## CH2CH2CH2CHCH ring adsorbed on Mo(321)
rev-vdW-DF2 results
remark: this method missed its lab check on binding energies
harmonic free energy of adsorption at 10 Pa (200 °C): -0.60 eV
harmonic free energy of adsorption at 10 Pa (300 °C): -0.33 eV
harmonic free energy of adsorption at 10 Pa (400 °C): -0.07 eV

## RuCp2 adsorbed on Ru(0001)
optB88-vdW//rev-vdW-DF2 results
remark: the same calculation in rev-vdW-DF2 missed its lab check on binding energies
harmonic free energy of adsorption at 10 Pa (200 °C): 0.09 eV
harmonic free energy of adsorption at 10 Pa (300 °C): 0.33 eV
harmonic free energy of adsorption at 10 Pa (400 °C): 0.57 eV

## WO2Cl adsorbate on the silicon-terminated (112) face of tetragonal-phase WSi2
RPBE//rev-vdW-DF2 results
remark: the same calculation in rev-vdW-DF2 missed its lab check on binding energies
harmonic free energy of adsorption at 10 Pa (200 °C): -2.04 eV
harmonic free energy of adsorption at 10 Pa (300 °C): -1.74 eV
harmonic free energy of adsorption at 10 Pa (400 °C): -1.44 eV

## MoOCl4 adsorbed on Si-terminated hexagonal MoSi2(10-11)
optB88-vdW//rev-vdW-DF2 results
remark: the same calculation in rev-vdW-DF2 missed its lab check on binding energies
harmonic free energy of adsorption at 10 Pa (200 °C): -1.83 eV
harmonic free energy of adsorption at 10 Pa (300 °C): -1.54 eV
harmonic free energy of adsorption at 10 Pa (400 °C): -1.25 eV

## BCl3 on the (111) surface of iridium
r2SCAN+rVV10//rev-vdW-DF2 results
remark: the same calculation in rev-vdW-DF2 missed its lab check on binding energies
harmonic free energy of adsorption at 10 Pa (200 °C): -0.33 eV
harmonic free energy of adsorption at 10 Pa (300 °C): -0.07 eV
harmonic free energy of adsorption at 10 Pa (400 °C): 0.18 eV

## ZnCl2 on the (111) surface of rhodium
RPBE//rev-vdW-DF2 results
remark: the same calculation in rev-vdW-DF2 missed its lab check on binding energies; some starts fell apart, so it may be short-lived
harmonic free energy of adsorption at 10 Pa (200 °C): 0.43 eV
harmonic free energy of adsorption at 10 Pa (300 °C): 0.66 eV
harmonic free energy of adsorption at 10 Pa (400 °C): 0.88 eV

## IrF4 adsorbed on Al/Ir-terminated IrAl(110)
rev-vdW-DF2 results
remark: this method missed its lab check on binding energies
harmonic free energy of adsorption at 10 Pa (200 °C): -3.56 eV
harmonic free energy of adsorption at 10 Pa (300 °C): -3.27 eV
harmonic free energy of adsorption at 10 Pa (400 °C): -2.98 eV

## SiH3I adsorbed on the (131) surface of C54-phase TiSi2 with mixed Si/Ti termination (lattice parameters a < b < c)
r2SCAN+rVV10//rev-vdW-DF2 results
remark: the same calculation in rev-vdW-DF2 missed its lab check on binding energies; some starts fell apart, so it may be short-lived
harmonic free energy of adsorption at 10 Pa (200 °C): -0.53 eV
harmonic free energy of adsorption at 10 Pa (300 °C): -0.28 eV
harmonic free energy of adsorption at 10 Pa (400 °C): -0.03 eV

## c-C5H6/NiSi(111) (Ni/Si-terminated)
RPBE//rev-vdW-DF2 results
remark: the same calculation in rev-vdW-DF2 missed its lab check on binding energies
harmonic free energy of adsorption at 10 Pa (200 °C): 0.69 eV
harmonic free energy of adsorption at 10 Pa (300 °C): 0.99 eV
harmonic free energy of adsorption at 10 Pa (400 °C): 1.29 eV